Formula & Space group & System & Functional & Remark & Result \\
\hline
ThCdNAs & R-3m & neutral Cd-on-Th antisite defect (Cd$_{Th}$), 32-atom cell & r2SCAN meta-GGA & doubtful & theoretical widest gap near the Fermi level 0.618 eV \\
strontium selenite & P2$_1$/m & (001) slab, 6.2 Å film & TASK & - & ionization potential 5.74 eV \\